potassium tin oxide K2Sn2O3 [No. 199] | r²SCAN | shear modulus G: 19 GPa | elastic modulus: 46 GPa
iron iridium oxide FeIrO4 [No. 65] | r2SCAN+U | shear modulus G: 98 GPa | elastic modulus: 257 GPa
manganese germanide MnGe [No. 198] | r²SCAN | shear modulus G: 58 GPa | elastic modulus: 138 GPa
CrCl2F [No. 71] | r2SCAN+rVV10 | shear modulus G: 26 GPa | elastic modulus: 62 GPa
chromium telluride CrTe3 [No. 14] | r²SCAN | shear modulus G: 12 GPa | elastic modulus: 29 GPa
calcium cobalt gallium germanide Ca2CoGa4Ge2 [No. 139] | r²SCAN | shear modulus G: 41 GPa | elastic modulus: 103 GPa
Fe5Co24 [I-43m] | r²SCAN | shear modulus G: 71 GPa | elastic modulus: 191 GPa
aluminum vanadium oxide AlVO3 [No. 148] | r2SCAN+U | shear modulus G: 115 GPa | elastic modulus: 297 GPa
hexagonal Ge2Sb2Te5 [P-3m1] | r2SCAN+rVV10 | shear modulus G: 21 GPa | elastic modulus: 52 GPa
Sc-In compound Sc3In5 [No. 65] | r²SCAN | shear modulus G: 38 GPa | elastic modulus: 95 GPa
zinc manganese sulfide Zn3MnS4 [No. 121] | r²SCAN | shear modulus G: 30 GPa | elastic modulus: 78 GPa
Mn2GeO4 [No. 62] | r2SCAN+U | shear modulus G: 47 GPa | elastic modulus: 124 GPa
cesium indium iodide Cs4InI5 [No. 75] | r2SCAN+rVV10 | shear modulus G: 8 GPa | elastic modulus: 21 GPa
InGeAs [No. 44] | r2SCAN+rVV10 | shear modulus G: 34 GPa | elastic modulus: 87 GPa
Al(SeH)Se [Pca21] | r²SCAN | shear modulus G: 10 GPa | elastic modulus: 24 GPa
double perovskite La2MgTiO6 | r²SCAN | shear modulus G: 91 GPa | elastic modulus: 229 GPa
cobalt silicide Co3Si [No. 194] | PBEsol | shear modulus G: 115 GPa | elastic modulus: 303 GPa
manganese tantalum oxide MnTaO4 [No. 2] | r2SCAN+U | shear modulus G: 81 GPa | elastic modulus: 211 GPa
Sc5ZrCu4 [P4/mmm] | r²SCAN | shear modulus G: 44 GPa | elastic modulus: 112 GPa
Mg3Se2S [No. 164] | r²SCAN | shear modulus G: 49 GPa | elastic modulus: 120 GPa
TeCl [C2/m] | r2SCAN+rVV10 | shear modulus G: 12 GPa | elastic modulus: 30 GPa
zinc beryllium telluride ZnBe2Te3 [No. 9] | r²SCAN | shear modulus G: 36 GPa | elastic modulus: 88 GPa
Ruddlesden–Popper Sr3Ti2O7 [No. 139] | r2SCAN+U+rVV10 | shear modulus G: 95 GPa | elastic modulus: 238 GPa
Li2O [Fm-3m] | r²SCAN | shear modulus G: 76 GPa | elastic modulus: 176 GPa; vs measured: Young's modulus = 140 GPa (ceramic)